| Crystal | Symmetry | System | Theory | Remark | Result |
|---|---|---|---|---|---|
| Al1 Nb1 Ni2 | #123 | - | PBEsol | doubtful | ⟨v_F⟩ 4.382 10⁵ m/s |
| In2 Li1 Zn1 | #166 | - | v2-sregTM | doubtful | ⟨v_F⟩ 8.703 10⁵ m/s |
| N1 Ni1 Zn1 | #123 | - | vdW-DF2 | - | ⟨v_F⟩ 2.556 10⁵ m/s; Hill shear modulus 29.34 GPa; E_VRH 81.32 GPa; elastic constant C11 141.2 GPa; elastic constant C12 64.42 GPa; elastic constant C13 93.57 GPa |
| α-tantalum hemicarbide | #164 | - | WC | doubtful | ⟨v_F⟩ 4.065 10⁵ m/s |
| NiAu3 | I4/mmm | - | r2SCAN | - | ⟨v_F⟩ 5.664 10⁵ m/s |
| InBi2 | P6/mmm | -0.8% uniaxial strain along [1-100] | r2SCAN | doubtful | ⟨v_F⟩ 10.66 10⁵ m/s |
| As1 In2 P1 | #123 | - | HSE06 | doubtful | ⟨v_F⟩ 7.894 10⁵ m/s |
| Ba1 Ni2 Si1 | #160 | - | vdW-DF2 | doubtful | ⟨v_F⟩ 3.327 10⁵ m/s |
| FePt2Ni | P4/mmm | -1% uniaxial strain along [100] | PBEsol | doubtful | ⟨v_F⟩ 3.071 10⁵ m/s |
| Al2 Cr1 | #191 | - | r2SCAN | doubtful | ⟨v_F⟩ 2.463 10⁵ m/s |
| ThPb | Pm-3m | - | r2SCAN | doubtful | ⟨v_F⟩ 3.535 10⁵ m/s |
| In1 Pd1 | #221 | (110) in-plane biaxial strain of +3.6% | SCAN | doubtful | ⟨v_F⟩ 10.71 10⁵ m/s |
| Pd1 Sc2 Zr1 | #123 | (001) in-plane biaxial strain of -0.5% | LAK | - | ⟨v_F⟩ 3.061 10⁵ m/s |
| Au3 Sn1 | #225 | - | WC | doubtful | ⟨v_F⟩ 11.96 10⁵ m/s |
| scandium arsenide (ScAs) | #221 | in the ScSb lattice | PBEsol | doubtful | ⟨v_F⟩ 2.798 10⁵ m/s |
| Mo1 Ru2 Ti1 | #123 | - | WC | - | ⟨v_F⟩ 4.336 10⁵ m/s |
| MnPdPtNi | Pmmm | - | PBEsol | - | ⟨v_F⟩ 3.142 10⁵ m/s; maximum local spin moment 3.489 Bohr magnetons |
| Ag1 Cu1 | #123 | +2% [100] uniaxial strain, lateral dimensions fixed | PBEsol | doubtful | ⟨v_F⟩ 11.63 10⁵ m/s; uniaxial normal stress (compression negative) 3.928 GPa |
| Co1 Cu1 Ir1 W1 | #216 | - | PBEsol | - | ⟨v_F⟩ 2.680 10⁵ m/s; spin polarization P close to the Fermi level 53.63 %; elastic constant C11 274.6 GPa; elastic constant C12 288.9 GPa; elastic constant C44 127.5 GPa |
| Au1 Cu1 Hf1 In1 | #216 | in the HfPdCuIn lattice | WC | doubtful | ⟨v_F⟩ 7.104 10⁵ m/s |
| PtTe2 | P-3m1 | +1% biaxial strain in the (0001) plane | revTPSS | doubtful | ⟨v_F⟩ 5.282 10⁵ m/s |
| InBi | P4/mmm | at 4 GPa | r2SCAN | doubtful | ⟨v_F⟩ 9.418 10⁵ m/s |
| TaZnGa2 | P4/mmm | on the lattice of TaZnAl2 | HSE06 | doubtful | ⟨v_F⟩ 6.504 10⁵ m/s |
| Au1 Ni2 Zn1 | #139 | (001) in-plane biaxial strain of -2.25% | LDA | - | ⟨v_F⟩ 3.040 10⁵ m/s |